[r2SCAN] hexagonal Re (space group #194), fully relaxed (0001)[2-1-10] shear deformation (remark: in r2SCAN the structure is unstable, or nearly so, even before it's strained): volume strain εV under 14% applied shear strain = 0.8 %, volume strain εV under 17.5% applied shear strain = 1.2 %